Computed values

1. orthorhombic copper germanate (space group Pmma), Zn dopant on a Ge site, site fraction 1/8: r2SCAN+rVV10 (remark: not the ground state) net μ_spin per cell 6 Bohr magnetons, maximum local spin moment 0.685 Bohr magnetons
2. wurtzite-derived zinc silicon nitride, Cu dopant on a Zn site, site fraction 1/8: vdW-DF-C09 net μ_spin per cell 1 Bohr magnetons, maximum local spin moment 0.454 Bohr magnetons
3. Y3Sc3In2N8 (space group P2/m), neutral In vacancy (site 2 of 2), 32-atom cell: DFT-r2SCAN net μ_spin per cell 2.996 Bohr magnetons, maximum local spin moment 0.382 Bohr magnetons
4. K2NiF4-type barium orthostannate, Cu dopant on a Sn site, site fraction 1/5: DFT-PBEsol net μ_spin per cell 1 Bohr magnetons, maximum local spin moment 0.392 Bohr magnetons